Simulation summary

When B2 rhodium aluminide is calculated with RPBE (remark: without LO-TO splitting), the highest-frequency Γ mode without LO–TO splitting is 270 cm^-1.